trigonal ordered ZnS0.25Se0.25Te0.5 (space group P3m1, no. 156) by DFT (PBE) → calculated energy gap 0.3 eV
rhombohedral RuFe3C4 (space group R3, no. 146), -2.25% equibiaxial strain in (11-20) by AM05 (remark: doubtful: the k-points may have missed a band edge, or a crossing of bands) → calculated energy gap 0.2 eV